Er3Pt4 (R-3) by r²SCAN → ρ 15.41 g/cm³, energy relative to the most stable decomposition products -10 meV atom⁻¹, density of states at the Fermi level 0.33 per eV per atom
Y3C4 (P4/mnc) by r²SCAN → ρ 4.96 g/cm³, energy relative to the most stable decomposition products -8 meV atom⁻¹, cohesive energy Ec 6.59 eV/atom, density of states at the Fermi level 0.20 per eV per atom
CsKPtTe3 (P-1) by r2SCAN+rVV10 → ρ 5.46 g/cm³, energy relative to the most stable decomposition products 35 meV atom⁻¹, cohesive energy Ec 3.38 eV/atom
Lu2RuAl3 (P63/mmc) by r²SCAN → ρ 8.08 g/cm³, energy relative to the most stable decomposition products -60 meV atom⁻¹, cohesive energy Ec 4.97 eV/atom, density of states at the Fermi level 0.51 per eV per atom
Cu5HgV2O12 (Pnn2) by r²SCAN → ρ 6.85 g/cm³, energy relative to the most stable decomposition products 95 meV atom⁻¹, cohesive energy Ec 4.39 eV/atom
MnSn (Pnma) by r²SCAN → ρ 7.23 g/cm³, energy relative to the most stable decomposition products 76 meV atom⁻¹, cohesive energy Ec 3.22 eV/atom, density of states at the Fermi level 0.41 per eV per atom
Ti3GaO (Cmcm) by r²SCAN → ρ 5.67 g/cm³, energy relative to the most stable decomposition products -21 meV atom⁻¹, cohesive energy Ec 5.40 eV/atom, density of states at the Fermi level 0.65 per eV per atom
TiFeOs2Al2 (P-3m1) by r²SCAN → ρ 10.94 g/cm³, energy relative to the most stable decomposition products 83 meV atom⁻¹, cohesive energy Ec 5.97 eV/atom, density of states at the Fermi level 0.37 per eV per atom